DFT results

- WMo3N4 (P-6m2), O substituting for N (next to 6 Mo), 1 in 16: DFT-LDA lattice constant a 2.826 Å, lattice constant c 11.31 Å, mean distance from the doped site to its 6 nearest neighbours 2.197 Å, change in volume per atom 0.253 %